formula	space group	case	functional	remark	substitution energy [eV]
ordered Ta<sub>0.5</sub>Nb<sub>0.5</sub>Al<sub>3</sub>	No. 12	Fe-on-Al substitution (next to 8 Al, 2 Nb and 2 Ta), 1 out of 18	DFT (PBEsol)	-	1.21
Ga3Al3AsSb5	P1	Ge substituting for Sb (site 3 of 5), 1 in 10	PET-MAD-S 1.6+D3(BJ) (machine-learned potential)	-	0.63
PtIrTi<sub>2</sub>Si<sub>4</sub>	No. 6	Zr-on-Ti substitution (site 2 of 2), 1 out of 8	DFT (PBEsol)	-	0.05
silicon phosphide	-	Se-on-P substitution (site 3 of 3) in a sheet, 1 out of 18	PET-OMAD-S (machine-learned potential)	-	0.26
CuAl<sub>2</sub>	No. 164	Sn-on-Al substitution, 1 out of 18	DFT-LDA	doubtful: it includes the strain energy of another functional's geometry	0.70
triclinic GaVC2	No. 1	mercury-on-gallium substitution (site 5 of 5), 1 of 10 replaced	PET-OMat-S (machine-learned potential)	-	2.63
Rh<sub>2</sub>LiSi<sub>2</sub>	No. 127	Sb-on-Si substitution, 1 out of 12	r2SCAN+SOC	doubtful: it includes the strain energy of another functional's geometry	2.01
GeP	-	Si substituting for P (site 1 of 3) in a sheet, 1 in 18	DFT-LDA	doubtful	1.55
ordered Sc<sub>0.5</sub>Al<sub>0.5</sub>N	No. 166	Zn-on-Al substitution, 1 out of 8	DFT (PBE)	-	3.95
ordered Ge<sub>0.25</sub>Si<sub>0.75</sub>	No. 115	Ga-on-Ge substitution, 1 out of 8	PET-MAD-S 1.6 (machine-learned potential)	-	0.22
MoSeTe	No. 187	Cr-on-Mo substitution (next to 6 Se), 1 out of 8	DFT (PBE)	doubtful: it includes the strain energy of another functional's geometry	0.95
Al<sub>5</sub>GaN<sub>5</sub>P	No. 156	Hg-on-Al substitution (site 2 of 5), 1 out of 15	PET-MAD-S 1.6 (machine-learned potential)	-	5.53
boron phosphide	No. 194	C-on-P substitution, 1 out of 18	SevenNet-l3i5 (machine-learned potential)	doubtful: it includes the strain energy of another functional's geometry	1.79
B2 AlSc	-	W-on-Sc substitution, 1 out of 16	PET-OMat-S (machine-learned potential)	-	1.95
ZrMoS4	P-6m2	W substituting for Mo, 1 in 4	DFT (PBEsol)	doubtful: it includes the strain energy of another functional's geometry	0.13
AlRu<sub>2</sub>Nb	No. 225	Ti-on-Nb substitution, 1 out of 8	DFT (PBEsol)	-	-0.65
Al<sub>4</sub>Li<sub>9</sub>	No. 2	Hg-on-Al substitution (site 1 of 2), 1 out of 8	PBE+D3	doubtful: it includes the strain energy of another functional's geometry	-0.29
AlGa<sub>3</sub>N<sub>3</sub>P	No. 156	Hg-on-Ga substitution (site 3 of 3), 1 out of 12	PET-MAD-S 1.6 (machine-learned potential)	-	2.89
LaCuOSe	P4/nmm	P substituting for Se, 1 in 8	DFT (PBE)	-	0.88
BiGa<sub>2</sub>Se<sub>4</sub>	No. 126	Zn-on-Ga substitution (site 1 of 2), 1 out of 8	DFT-LDA	doubtful: it includes the strain energy of another functional's geometry	1.06
SnZrBa<sub>2</sub>O<sub>6</sub>	No. 123	Sb-on-Sn substitution, 1 out of 4	rev-vdW-DF2	-	1.51
ordered Sb<sub>2</sub>Se<sub>1.5</sub>Te<sub>1.5</sub>	-	S-on-Te substitution (site 3 of 3) in a sheet, 1 out of 6	TPSS	doubtful: it includes the strain energy of another functional's geometry	-0.07
In<sub>7</sub>Te<sub>10</sub>	No. 155	Sb-on-Te substitution (site 2 of 5), 1 out of 20	r2SCAN meta-GGA	doubtful	1.29
γ-Si3N4	Fd-3m	B substituting for Si (4-fold site), 1 in 12	DFT (PBE)	-	3.29
RuMo	No. 187	Au-on-Ru substitution, 1 out of 18	PET-OMat-S (machine-learned potential)	-	0.30
ferric oxychloride	No. 13	Mn-on-Fe substitution, 1 out of 12	rev-vdW-DF2	-	-1.09
BiAg<sub>3</sub>	No. 221	Cd-on-Bi substitution, 1 out of 8	TPSS	doubtful: it includes the strain energy of another functional's geometry	-0.47
ordered In<sub>0.5</sub>Al<sub>0.5</sub>P	No. 156	Pb-on-Al substitution, 1 out of 9	PET-OMat-S (machine-learned potential)	-	1.98
HgCd<sub>7</sub>Se<sub>6</sub>Te<sub>2</sub>	No. 38	I-on-Se substitution (site 4 of 4), 1 out of 12	DFT (PBEsol)	-	0.58
Al<sub>12</sub>ScMg<sub>16</sub>	No. 217	Sn-on-Mg substitution (16-fold site), 1 out of 16	PET-OMAD-S (machine-learned potential)	-	-0.07
ordered W<sub>0.5</sub>Mo<sub>0.5</sub>S<sub>2</sub>	No. 187	Cr-on-W substitution, 1 out of 4	DFT-LDA	doubtful: it includes the strain energy of another functional's geometry	0.57
4H-silicon carbide	-	P-on-Si substitution (site 1 of 2), 1 out of 16	DFT (PBE)	-	2.10